{"formula": "Ni1 O4 W1", "sg": "#13", "xc": "sX-LDA", "calculated bandgap [eV]": 3.97, "experimental value": "band gap 2.97 eV (wolframite)"}
{"formula": "O6 Ta2 V1", "sg": "#136", "case": "+2% biaxial strain in the (001) plane", "xc": "r2SCANh", "remark": "not the ground state", "calculated bandgap [eV]": 1.22}